Calculations on CaB2C6 (space group P6/mmm, #191) (temperature: 300) with Boltzmann equation in r2SCAN+rVV10 (remark: without scattering by electrons; metallic, and in good metals electrons carry most of the heat; the lattice part leaves out scattering by electrons, so may be too high) yield a r²SCAN+rVV10 κ_l,avg at T = 300 K of 76.56 W m⁻¹ K⁻¹, a lattice contribution to the thermal conductivity along the least conducting axis at 300 K, calculated by solving the BTE with the r²SCAN functional of 18.50 W m⁻¹ K⁻¹ and a max-to-min anisotropy ratio of the phonon thermal conductivity at 300 K from r²SCAN BTE calculations of 5.71.